DFT results

Y4SnGeN in Cmcm; r2SCAN meta-GGA; saturation magnetization 0.033 T; electron spin polarisation at εF 41 %
YPd2P2 in I4/mmm; r2SCAN meta-GGA; mean Bader effective charge QB of Y 1.80 e; mean Bader effective charge QB of Pd -0.32 e; mean Bader effective charge QB of P -0.58 e
Cd(VO)2(PO4)2 in Fdd2; r2SCAN+U shifted to the HSE06 gap; n(0) 1.95; electronic dielectric constant 3.80; refractive index at 589 nm 2.00; birefringence Δn at long wavelengths 0.176; birefringence Δn at 589 nm 0.196; V-number 28
La2YCuS5 in Pnma; r2SCAN meta-GGA; energy separation between the two highest valence bands 0.00 eV
MnVSe4 in C2/m; r2SCAN+rVV10; shortest Mn–Se bond length 2.47 angstrom; shortest V–Se bond length 2.49 angstrom
K3SbTe3 in P213; r2SCAN+rVV10; hull distance 0.0 meV/atom; crystal binding energy relative to isolated atoms 2.80 eV atom⁻¹; mass per unit volume 3.78 g/cm³; E_form (SOC) -0.927 eV atom⁻¹
AgCuCr2O4 in P-6m2; r2SCAN+U; shear modulus 51.7 GPa; Young modulus 140 GPa; Poisson's ratio ν 0.36; mass per unit volume 6.16 g/cm³; incompressibility K 157 GPa; universal elastic anisotropy index 3.8
ScNi5Al7 in Imm2; r2SCAN meta-GGA; real part of the dielectric function at 633 nm -0.87; ε″(633 nm) 16
BaIr2Sb2 in P21/m, antimony-121 Mössbauer spectra; r2SCAN meta-GGA; mean isomer shift δ with respect to InSb 1.47 mm/s
Ca12Bi4N3S in Im-3m; r2SCAN+rVV10; average volume per atom 25 A^3/atom
hexagonal Dy(OH)3; HSE06 hybrid DFT (remark: 4f levels left out); calculated smallest direct band-gap energy Eg,dir 5.50 eV
YbIrSi in Pnma; r2SCAN meta-GGA; magnitude of ms(Yb) with SOC 0.26 μB